First-principles data

## Ni₃Ag₃Sn₂ (space group Pmm2, no. 25)
SevenNet-0 (machine-learned potential) results
formation energy from the elements: 0.1 eV per atom

## Mn₂P₂S₃Se₃ (space group R3, no. 146), (0001) biaxial strain, ε = +0.5%
rev-vdW-DF2 results
cell volume per atom: 22 Å³ per atom